Bi2IrLu5 (I4/mcm, no. 140) by r²SCAN => density ρ 11.75 g cm⁻³, E_hull (compound itself excluded from the hull) 14 meV/atom, E_coh per atom 4.98 eV per atom, Fermi-level density of states 0.25 per eV per atom
Ti5Ni3 (P63/mcm) by r²SCAN => density ρ 6.00 g cm⁻³, E_coh per atom 4.95 eV per atom, Fermi-level density of states 1.054 per eV per atom
As2MnO8Sr (P-3, no. 147) by r²SCAN+U => density ρ 4.58 g cm⁻³, E_hull (compound itself excluded from the hull) 58 meV/atom
CuNi2Sn (Fm-3m, no. 225) by GGA-PBE => density ρ 9.26 g cm⁻³, E_hull (compound itself excluded from the hull) 39 meV/atom, E_coh per atom 4.18 eV per atom, Fermi-level density of states 0.56 per eV per atom
Fe4O5 (I4/m) by r²SCAN+U => density ρ 5.45 g cm⁻³, E_hull (compound itself excluded from the hull) 103 meV/atom
K2S7Si3 (P1, no. 1) by r²SCAN => density ρ 2.05 g cm⁻³, E_coh per atom 4.05 eV per atom
Hf2BeP2 (P63/mmc) by r²SCAN => density ρ 9.43 g cm⁻³, E_hull (compound itself excluded from the hull) 176 meV/atom, E_coh per atom 5.64 eV per atom, Fermi-level density of states 0.24 per eV per atom
IOTh (P4/nmm, no. 129) by r²SCAN+rVV10 => density ρ 8.42 g cm⁻³, E_hull (compound itself excluded from the hull) 157 meV/atom, E_coh per atom 6.16 eV per atom, Fermi-level density of states 0.42 per eV per atom
F6KTa (R-3, no. 148) by r²SCAN => density ρ 4.61 g cm⁻³, E_coh per atom 5.27 eV per atom
Mn2OBr2 (I-4m2) by r²SCAN+U => density ρ 4.07 g cm⁻³, E_hull (compound itself excluded from the hull) 99 meV/atom
BeZrN2 (I-42d) by r²SCAN => density ρ 5.28 g cm⁻³, E_hull (compound itself excluded from the hull) 361 meV/atom, E_coh per atom 5.97 eV per atom
Ba2Co2O5 (C2/c, no. 15) by r²SCAN+U => density ρ 5.41 g cm⁻³
DyInRh (P-62m, no. 189) by GGA-PBE => density ρ 9.83 g cm⁻³, E_hull (compound itself excluded from the hull) -29 meV/atom, Fermi-level density of states 0.65 per eV per atom
HLuTe (P-6m2, no. 187) by r²SCAN+rVV10 => density ρ 9.30 g cm⁻³, E_coh per atom 4.37 eV per atom
Lu4Tl3Zr (I4/mcm, no. 140) by r²SCAN => density ρ 11.50 g cm⁻³, E_hull (compound itself excluded from the hull) 2 meV/atom, E_coh per atom 3.99 eV per atom, Fermi-level density of states 0.67 per eV per atom
IrLiO4Si (P4122, no. 91) by r²SCAN => density ρ 6.99 g cm⁻³, E_hull (compound itself excluded from the hull) 143 meV/atom, E_coh per atom 5.52 eV per atom